DFT results

At the MS-B86bl level, DyCu2Si2 in I4/mmm (+2% uniaxial strain along [001], other dimensions held) (remark: doubtful: the cells may be in different spin or electronic states, so their differences needn't come from the stated change) shows a net moment of 0.95 μB/atom.
At the PBEsol level, Br$_{12}$Pb$_{3}$Rb$_{4}$Sn in I4/m, tetragonal shows a hole mass (harmonic mean over directions) of 0.189 m_e.